1. nickel cobalt sulfide (NiCoS$_2$) (P-3m1), (10-10) surface, 11.6 Å film: DFT-LDA average DOS within approximately ±0.2 eV of the Fermi level 0.851 states/eV per atom
2. MnV$_3$Fe$_4$Co$_4$Si$_4$ (P-43m): DFT (PBE) average DOS within approximately ±0.4 eV of the Fermi level 0.585 states/eV per atom, spin polarization around the Fermi energy 68.64 %, maximum atom-resolved spin moment 2.930 μB, energy relative to the composition-weighted average of VFeCoSi and MnFeCoSi in their F-43m forms -8.701 meV atom⁻¹
3. Ba-Au compound BaAu$_5$ (P6/mmm): r2SCAN meta-GGA average DOS within approximately ±0.4 eV of the Fermi level 0.383 states/eV per atom
4. aluminum tantalum oxide (AlTaO$_4$) (I4$_1$md), Zn atom occupying an Al lattice site, 1 in 6: MACE-MPA-0+D3(BJ) (machine-learned potential) substitution energy E$_{sub}$ 5.21 eV
5. Ru-Ir compound RuIr, (0001)-cut slab, about 9 Å thick ({0001} on the underlying hexagonal axes), with Ag for the outermost Ir: DFT-LDA E$_{vac}$ − E$_F$ 4.92 eV
6. sodium lithium fluoride (Na$_3$LiF$_4$) (Pm-3m): PET-OMat-S+D3(BJ) (machine-learned potential) atomic volume 11.5 Å3/atom
7. aluminum oxide (Al$_6$O) (R-3m), F atom occupying an O lattice site, 1 in 4: r2SCAN meta-GGA substitution energy E$_{sub}$ 1.69 eV
8. Y-Pt-In compound YPtIn (P31m), neutral vacancy on the Pt sublattice (next to 6 In and 3 Y), 27-atom cell: DFT (PBEsol) average DOS within approximately ±0.4 eV of the Fermi level 0.562 states/eV per atom